First-principles data

At the r²SCAN ΔSCF on r²SCAN+rVV10 geometries level, a surface Ta atom (bonded to H and 5 N; 0.5 Å below the adsorbate-free surface's top heavy atom) beside reacted HBr (split into Br (on Ta) and H (on Ta)) on TaN(100) (cubic, clean, distorted) (adsorbed at an areal density of 0.65/nm²) (remark: its lab check passed, but had no case like this; the thin slab distorts; the surface is metastable, as it has a lower form; the slab is probably too thin, so it may be 0.4 eV off; its calibration, in a metal, may not carry over; other products may be lower) shows a Ta 4f7/2 core-level binding energy relative to EF (calibrated against one experimental peak) of 23.82 eV.